crystal & symmetry & method & modulus of rigidity [GPa] & Young's modulus [GPa] \\
\hline
LaGdCuTiO6 & P21/m & r²SCAN+U & 72 & 187 \\
tetragonal calcium metatantalate & P42/mnm & DFT (r2SCAN) & 82 & 215 \\
orthorhombic RbSrBi & Pnma & DFT (r2SCAN) & 10 & 26 \\
trigonal GeSi2As & P-3m1 & r²SCAN+D4 & 34.5 & 83.5 \\